Simulation summary

formula  symmetry  case  method  remark  substitution energy [eV]
Bi2Ca4Sb  I-42d  In_Bi center, 1 in 8  PBEsol  -  0.78
chalcopyrite magnesium silicon phosphide  I-42d  S_P center, 1 in 20  PBEsol  -  0.11
delafossite copper aluminum oxide  R-3m  Cr_Al center, 1 in 16  PBEsol  -  2.78
CuLaPdY  F-43m  Li_Cu center, 1 in 8  HSE06  -  0.40
D019 GeMn3  -  Na_Mn center, 1 in 18  r2SCAN  -  1.11
GeMgO6Sn2  R3  Ga_Sn center (site 2 of 2), 1 in 8  r2SCAN  -  -0.81
Cs2P2Ti  Ibam  Nb_Ti center, 1 in 6  PET-OMat-S (machine-learned potential)  -  0.77
Ag2BaBiP  P4/nmm  Au_Ag center (4-fold site), 1 in 16  LDA  doubtful: it includes the strain energy of another functional's geometry  -0.07
Ge2IrMg4Rh  P-6m2  Si_Ge center (next to 3 Ir), 1 in 8  PET-OMat-S (machine-learned potential)  -  -0.40
CuAu-ordered CuInS2  P-4m2  Bi substituting for S, 1 in 16  PBEsol  -  2.26
B6MoZr2  P6/mmm  Ti_Zr center, 1 in 12  HSE06  doubtful: it includes the strain energy of another functional's geometry  -0.35
KIO3  R3c  Cd substituting for K, 1 in 6  rSCAN  doubtful: it includes the strain energy of another functional's geometry  3.68
Mg3Ni5O8  R-3m  Cu_Ni center (site 1 of 3), 1 in 10  HSE06  not the ground state; doubtful: it includes the strain energy of another functional's geometry  2.46
S4Se4Sn3Zr  C2/m  Sb_S center (next to 3 Sn), 1 in 8  HSE06  -  1.07
Cu4HfIr  F-43m  Au_Ir center, 1 in 4  LDA  -  -0.31
A15 Cr3Rh  -  Cu_Rh center, 1 in 8  rev-vdW-DF2  doubtful: it includes the strain energy of another functional's geometry  0.55
ordered Sn1.5GeSi0.5N4  R3m  O_N center (site 1 of 4), 1 in 32  r2SCAN  -  -1.83
Ag7Al3  P-1  Sn substituting for Al (next to 12 Ag), 1 in 9  LDA  doubtful: it includes the strain energy of another functional's geometry  0.55
NbSiTi  P31m  Mg_Ti center, 1 in 9  optB88-vdW  doubtful: it includes the strain energy of another functional's geometry  1.06
GeY  Pnma  Al_Ge center, 1 in 16  r2SCAN  -  0.72
ordered Sr0.5Ca0.5SnO3  Pmn2_1  F_O center (site 4 of 4), 1 in 24  HSE06  doubtful: it includes the strain energy of another functional's geometry  0.37
CrO4Sc  Cmcm  Cr-site vanadium, 1 in 6  r2SCAN+rVV10  doubtful: it includes the strain energy of another functional's geometry  -2.77
ordered Hg0.25Zn0.75Se0.5Te0.5  P3m1  In_Zn center (next to 4 Se), 1 in 12  PET-OMat-S (machine-learned potential)  -  0.56
IrLa2Ni3Sn4  C222  Pb_Sn center (site 2 of 3), 1 in 12  HSE06  -  0.74
HgSe  P42/mnm  Cu substituting for Hg, 1 in 16  PBEsol  -  0.63
BaMnFeP2  I-4m2  S substituting for P, 1 in 10  PBEsol  -  -0.53
Ag7Al  Fm-3m  Si substituting for Al, 1 in 4  MACE-MPA-0 (machine-learned potential)  -  0.90
HfP2Sc2  P4/mbm  Cl_P center, 1 in 16  PBEsol  -  1.15
Pb3O4  Pbam  B substituting for O (4-fold site), 1 in 16  MACE-MPA-0 (machine-learned potential)  -  5.85
Hf6N2O  P-31m  Se substituting for N, 1 in 6  vdW-DF3-opt1  -  3.60
vacancy-ordered double perovskite Cs2TeBr6  Fm-3m  I substituting for Br, 1 in 24  optPBE-vdW  -  0.40
copper indium telluride  Pmn2_1  Mg_Cu center, 1 in 8  PET-OMat-S (machine-learned potential)  -  -1.13